{"formula": "GaAs (space group F-43m) doped with 3.4×10²⁰ cm⁻³ Zr occupying 1.56% of the Ga sublattice", "case": "host at its undoped r2SCAN lattice constants, with an ordered array of neutral impurities", "xc": "r²SCAN", "remark": "not checked against measurements; dopant states pin the Fermi level, so the carrier count is an estimate", "SOC correction to EF − EC in a rigid-band model of the pristine host at equal electron density [eV]": 0.002}
{"formula": "AlSb (F-43m) with Se on 6.25% of the Sb sites (1.1×10²¹ cm⁻³)", "case": "periodic array of neutral dopants, at the undoped r2SCAN+rVV10 lattice", "xc": "r²SCAN", "remark": "not checked against measurements", "SOC correction to EF − EC in a rigid-band model of the pristine host at equal electron density [eV]": -0.001}
{"formula": "CdTe (space group F-43m) doped with 2.3×10²⁰ cm⁻³ I occupying 1.56% of the Te sublattice", "case": "periodic doping with neutral atoms, cell held at the pristine r2SCAN+rVV10 size and shape", "xc": "r²SCAN", "remark": "not checked against measurements", "SOC correction to EF − EC in a rigid-band model of the pristine host at equal electron density [eV]": 0.012}